* ZrTa5C6 (010) (#65), 20.1 Å slab: PET-MAD-S 1.6 (machine-learned potential) surface energy 1.57 J/m²
* Hf2Ti3Ge4 (P21/c), (010) surface, 13.7 Å film: HISS (remark: doubtful: it includes the strain energy of another functional's geometry) surface energy 2.30 J/m²